DFT results

When tetragonal HfO2 (under 5 GPa) is calculated with GLLB-SC, the calculated band gap is 7.76 eV. Experimentally, HfO2 (phase not stated) at ambient pressure has a band gap of 5.68 eV (approximate value).